MACE-MPA-0 (machine-learned potential) predicts that Ca3Ru2Au [P4/mmm] has a ΔE_f of 0.06 eV per atom.
LAK gives Pb3S4 [Pbam] (remark: doubtful: it includes the strain energy of another functional's geometry) a ΔE_f of -0.47 eV per atom.
PET-OMat-S (machine-learned potential) gives AuCd5 [P-62m] (remark: doubtful: it relaxed to a cell whose proportions differ from the given one's by over 8%) a ΔE_f of -0.07 eV per atom.
r²SCAN+D3(BJ)-ATM+SOC gives BiSbS2F2 [Pmn21] a ΔE_f of -1.27 eV per atom.